First-principles data

Sn-alloyed polar Pca2₁ HfO2 with Sn on 6.25% of cation sites, biaxially strained (0%) (111) film, single Hf30Sn2O64 SQS, coherent polarization reversal, O-crossing path through Pbcm (cation planes traversed) by HSE06 on r2SCAN+rVV10 geometries → calculated Eg (at the transition state) 5.44 eV
one F atom on free-standing monolayer 1H-MoS2 with two S vacancies, one in each face and as close as they can be by rev-vdW-DF2 on r2SCAN+rVV10 geometries (remark: barely checked against measurements) → atomic binding energy at the strongest binding site (free-atom reference, exothermic positive) 4.67 eV, adsorption energy referenced to ½ F2, at the deepest site -3.49 eV, energy of the deepest site relative to adsorption on the pristine sheet -2.94 eV
α-cristobalite SiO2(101) with 4.9 single silanols per nm², reaction O-Ga(NMe2)2* + H → O-Ga(NMe2)* + HNMe2 (ligand's removal by a hydrogen atom; following O-H* + Ga(NMe2)3 → O-Ga(NMe2)2* + HNMe2; the grafted Ga is bonded to one O and one OH of the surface), 1.63 nm² cell by transition-state theory on HSE06-D3(BJ)//r2SCAN+rVV10 (remark: not checked against measurements; the saddle may be that of another motion) → log10(rate/s⁻¹) per free site from the gas at 1 Torr, 100 °C 3.6, log10(rate/s⁻¹) per free site from the gas at 1 Torr, 200 °C 4.0, log10(rate/s⁻¹) per free site from the gas at 1 Torr, 300 °C 4.2, log10(rate/s⁻¹) per free site from the gas at 1 Torr, 400 °C 4.4
oxidation of the Ge–Si bond in the SiGe cluster model Ge(SiH3)3-SiH3 by HO2⁻ in water, stepwise oxidative pathway, 1 M etchant, 3 added explicit waters by B3LYP-D4/C-PCM (remark: this method missed its lab check; a lower path may exist; ωB97M-V's barriers for Ge and SiGe are far above those from measured etch rates) → rise in G at 25 °C evaluated between the same two points as the ωB97M-V barrier 21.4 kJ mol⁻¹
Si0.5Ge0.5(100) decorated with OH on each dimer's Si atom and H on its Ge atom, zigzag along the row, band of the bend of OH bonded to Si (mixed with the Si-O stretch of OH bonded to Si; motion of the slab's own bonds; one mode per cell), simulation cell of 1.2 nm² by r2SCAN+rVV10 (remark: not checked against measurements; one random arrangement of the alloy) → per-cell infrared absorption intensity for light polarized normal to the surface 7.9 km/mol
reaction Cu(hfac)(cod)* → Cu(CF3C(O)CC(CF3)O)(cod)* + H* on Al-terminated θ-CuAl2(001) precovered with 1.6 CH3CH(CH2)CH3 per nm², 1.83 nm² cell, cod: 1,5-cyclooctadiene, hfac: hexafluoroacetylacetonate by rev-vdW-DF2 (remark: the layer has a lower arrangement that the search missed; the layer rearranges into a lower form than its reference) → length of the breaking C-H bond in the transition state 1.78 angstrom, ν‡ (magnitude of the imaginary frequency, fixed slab) 947 cm⁻¹, q_Bader(ads) at the TS -3.60 e, E_ZPE(TS) − E_ZPE(IS) -0.24 eV
intergranular diffusion of Cl along the Σ9 (114)[1-10] symmetric tilt boundary in bcc Mo by DFT (PBEsol) (remark: the same calculation in r2SCAN missed its lab check) → solute segregation energy from the preferred site in bulk molybdenum (negative for binding) -2.32 eV
splitting of InCl2(H2O)-OIn(OH)2(H2O) (In2O3 model cluster) at the In–O bond by H2O2 (its O–O bond remaining unbroken) under aqueous conditions, pathway with the entering group first bound to the metal, at 1 M etchant with 3 more explicit waters by LC-ωPBE-D3(BJ)/SMD//B3LYP-D4 (remark: this method missed its lab check; the change with temperature is unreliable; the metal has fewer neighbors than in many solids, so may react far more easily than its film; the metal may hold too few waters; ωB97M-V's barriers on metals are below measured ones; forms with a further bridge, which can be much lower, were left out) → log10 of the Eyring rate constant per bond (s⁻¹) at 80 °C and 1 M etchant 7.4
O vacancy near the interface of HfO2/SiO2 on Si(001) (model 2), second SiO2/HfO2 interface (3), 1.6 Å into the amorphous SiO2, mixed site with 1 Hf and 2 Si bonds by HSE06 hybrid DFT (remark: one site in one model; this method missed its lab check) → isotropic hyperfine coupling constant A_iso of the 29Si nucleus with the most spin density, charge state +1 -1177.9 MHz
rhombohedral perovskite AlLaO3, Sb dopant on an Al site, total magnetization (μB): 1 for q = +1, 0 for q = 0 by HISS (remark: one charge is never the lowest (negative U); such values missed their lab check) → optical ionization energy (vertical) for electron detrapping from charge 0 3.31 eV, vertical emission energy for radiative hole capture at charge state 0 2.85 eV
gaseous VH(OEt)3⁻, triplet, anion of: triethoxohydridovanadium by ωB97M-V//ωB97X-D3(BJ) (remark: the singlet is spin-contaminated, so the true gap is probably about twice this) → singlet–triplet electronic energy gap (ES − ET) 0.52 eV
potassium-doped tetragonal HfO2 (space group P42/nmc) with K on 6.25% of its cation sites and compensating vacancies on 4.69% of its O sites, fully relaxed Hf30K2O61 supercell, one special quasi-random structure by r2SCAN+rVV10 (remark: not checked against measurements; the tetragonal cell is distorted, and is tetragonal only on average; the cell is held, and may deform if free) → mean optical dielectric constant 4.57
the reaction Co(EtCp)2(g) + 14 NH3(g) → Co(s) + 14 HCN(g) + 23 H2(g) by RPBE//rev-vdW-DF2 (remark: this method missed its lab check, putting depositions too far uphill) → electronic energy change of the reaction, ΔE 28.25 eV, reaction Gibbs energy at 200 °C with all gaseous species at partial pressures of 1 bar 8.88 eV, reaction Gibbs energy at 300 °C with all gaseous species at partial pressures of 1 bar 5.95 eV, reaction Gibbs energy at 400 °C with all gaseous species at partial pressures of 1 bar 2.97 eV
layered hexagonal (held flat) AlN with Zn on 8.33% of the cation sites and Ti on 8.33% of the cation sites, clamped to the wurtzite phase's (0001) plane at -1% biaxial strain, one quasi-random Al40Zn4Ti4N48 cell by r2SCAN+rVV10 → mean Bader charge on Al atoms 2.52 e, mean Bader charge on Zn atoms 1.12 e, mean Bader charge on Ti atoms 2.04 e, mean Bader charge on N atoms -2.37 e
In_6/1T-HfS2 (monolayer), lowest in energy among the heaped or upright isomers by r2SCAN+rVV10 → shortest In-In internuclear distance in the cluster 2.96 angstrom, closest contact with a surface S atom 2.71 angstrom, net atomic charge summed over the cluster, Bader method 2.30 e, cluster net spin magnetic moment from Hirshfeld analysis 0.0 μB, E_adh (vs. isolated cluster at its as-adsorbed geometry, positive if bound) 4.44 eV
diamond cubic Si [No. 227], substitutional Fe impurity by r2SCAN with HSE06 band edges (remark: less sure for a partly filled d or f shell; a lower state may be missing; this method missed its lab check) → (0/+) level relative to the valence band maximum 0.30 eV, (0/+) level's depth below the conduction band minimum 0.84 eV [observed: Si (Fd-3m): defect level above the valence band 0.4 eV (for Fe, donor, heat-treatment centre attributed mostly to Fe), defect level below the conduction band 0.72 eV (for Fe, 300 K, donor)]
amorphous oxide with a metal composition of In:Ga:Zn = 2:3:1, In atom (bonded to 6 O; 3.83 Å from the defect) at interstitial H (charge -1; as a hydroxyl; nearest metals Ga at 2.3 Å, Ga at 2.3 Å, Ga at 2.7 Å, In at 2.8 Å and In at 2.9 Å) by r2SCAN meta-GGA (remark: such values missed their lab check, which had only other elements; a learned potential made the glass; metals trap two of the electrons, and in HSE06 such forms are almost never as stable as charge +1) → ¹¹⁵In quadrupole coupling C_Q (eQV_zz/h) -242 MHz, η (EFG) 0.84
In-Zn-O in the amorphous phase (In:Zn at. ratio 2:1), O atom (bonded to 4 In; to 3 In without the defect; 2.58 Å from the defect) at an O vacancy holding two H (charge 0; as two H on metals; the missing O was bonded to 3 In and 1 Zn; nearest metals In at 2.0 Å, In at 2.1 Å, In at 2.4 Å, Zn at 2.7 Å and In at 3.3 Å) by HSE06 on r2SCAN geometries (remark: such values missed their lab check; a learned potential made the glass) → ¹⁷O quadrupole coupling C_Q (eQV_zz/h) 2.62 MHz
monoclinic HfO2, Fe interstitial, total magnetization (μB): 2 for q = 0, 1 for q = -1 by DD-r2SCAN → mass-weighted atomic displacement between the relaxed 0 and -1 charge states 3.68 amu^½ Å, maximum ionic displacement between the 0 and -1 charge states 0.33 angstrom
amorphous Ga-Zn oxide (Ga:Zn = 1:1), O atom (bonded to 1 Ga and 3 Zn; 3.46 Å from the defect) at an O vacancy with one H 2.2 Å away (charge -1; as H on metal; the missing O was bonded to 1 Ga and 3 Zn; the metals nearest to the vacant site are Zn at 1.5 Å, Zn at 1.9 Å, Zn at 2.1 Å, Ga at 2.3 Å and Ga at 3.4 Å) by r2SCAN meta-GGA (remark: not checked against measurements; a learned potential made the glass; the structure isn't a minimum in HSE06; metals trap two of the electrons; without the cell's charged background, about 0.2 eV higher per unit of positive charge; with the core hole its sign may differ) → O 1s XPS binding energy shift (initial-state approximation) referenced to the mean of all O sites in the defect-free film -0.24 eV, defect-induced initial-state shift in the O 1s binding energy of the same atom -0.47 eV
(100) ScF3 at the fivefold site, ligand transfer F* + AlCl(CH3)2 → Cl* + AlF(CH3)2, which hands Cl to a top Sc atom (originally bonded to 5 F; already with 1 Cl in place of as many F), cell area 1.62 nm² by r2SCAN+rVV10 (remark: not checked against measurements) → most strongly bound state energy found, relative to the isolated reactants -2.50 eV
cleavage of the Si-N bond in SiF3-N(SiH3)2 (a Si3N4 model cluster) by aqueous F⁻, explicit solvation by 2 further H2O, 1 mol dm⁻³ etchant, by an associative mechanism by PBE0-D3(BJ)/SMD//B3LYP-D4 (remark: this method missed its lab check) → free energy of the product complex with respect to the isolated reactants at 25 °C -61.8 kJ mol⁻¹
H2O* on Ru(10-15) at an EtCp precoverage of 1.8 nm⁻², A = 1.69 nm² by RPBE//rev-vdW-DF2 (remark: the same calculation in rev-vdW-DF2 missed its lab check on clean surfaces) → adsorption energy, with more negative values meaning stronger binding -0.06 eV
a bilayer of ZrSSe (S-Zr-Se from the bottom) on GaSe in AbbA BaC stacking, sites lettered from the bottom, anions in capitals, strained to a common lattice by HSE06-D3(BJ) on r2SCAN+rVV10 geometries (remark: not checked against measurements) → electrostatic potential difference (vacuum above minus vacuum below) -88.1 mV
ZnO (P63mc) with Ge on 2.08% of the Zn sites (8.8×10²⁰ cm⁻³), periodic array of neutral dopants, at the undoped r2SCAN lattice, site symmetry 3m, no spin-orbit coupling by TASK on r2SCAN geometries (remark: the same calculation in HSE06 missed its lab check) → calculated change in Eg with doping (host-like valence edge to host-like conduction edge) -0.190 eV
clean NiAl(110) surface, ordered monolayer of the sulfonic acid C4H10O3S (R-SO3H → RSO3* + ½ H2, R = butyl), coverage 3.46 molecules nm⁻², 2 per surface cell by BEEF-vdW on rev-vdW-DF2 geometries (remark: this kind of calculation missed its lab check; such changes were mostly too negative) → overlayer-induced change in work function ΔW -0.64 eV
HfO2 on Al2O3 (both amorphous), O vacancy (charge 0; 5.1 Å into the amorphous Al2O3 from the interface; nearest its centre are Al at 1.5 Å, Al at 1.8 Å and Al at 2.0 Å) in a stack by PBEsol on HSE06 geometries (remark: atoms' shifts narrowly missed their lab check; one small model of the interface) → initial-state O 1s BE with the defect minus that without it, for one atom 3.4 Å from the defect center 0.00 eV, initial-state Al 2p BE with the defect minus that without it, for one atom 3.4 Å from the defect center -0.17 eV, initial-state O 1s BE with the defect minus that without it, for one atom 3.6 Å from the defect center -0.05 eV
reaction of Sn(OH)Cl3 with H2O to form Sn(OH)2Cl2 and HCl in the gas phase by r2SCAN-D4//ωB97X-D3(BJ) → ΔH_rxn at 298 K 52.0 kJ mol⁻¹
OH adsorbed on InP(100)-(2×2), ending in P dimers with one H each, coverage 0.72 per nm², intact by rev-vdW-DF2//r2SCAN+rVV10 (remark: not checked against measurements; a bond of the surface opens) → Ead (negative values indicate attraction to the surface) -2.54 eV
otherwise adsorbate-free AlAs(110) surface, reaction Ga(C2H5)2* → GaC2H5* + H* + C2H4(g) (β-hydride elimination; the group's β H atom goes to a surface Al atom that is three or more bonds from its site) at two bonded surface atoms (Al-H and As-Ga(C2H5)2), surface supercell of 1.36 nm² by r2SCAN+rVV10 (remark: not checked against measurements) → reaction energy including product desorption 1.36 eV, reaction energy with products still adsorbed 0.72 eV, energy needed to release the adsorbed product into the gas phase 0.64 eV
gas-phase dissociative electron attachment e⁻ + Sn(hmds)(OH) → Sn(hmds)⁻ + OH, hmds: bis(trimethylsilyl)amido by r2SCAN-D4//ωB97X-D3(BJ) (remark: not checked against measurements) → thermochemical onset at 0 K 2.72 eV
polar orthorhombic (Pca21) Hf0.5Zr0.5O2 with Lu on 6.25% of the cation sites and compensating vacancies on 1.56% of the O sites, (111) film at -2% biaxial strain, one quasi-random Hf15Zr15Lu2O63 cell, uniform polarization reversal with the polar and spacer layers swapping roles by r2SCAN meta-GGA (remark: the same calculation in r2SCAN+rVV10 missed its lab check; real films switch at far lower fields) → homogeneous-switching coercive field from the path's steepest slope, forward 8.8 MV/cm, intrinsic coercive field from the maximum slope of the switching path, backward 7.5 MV/cm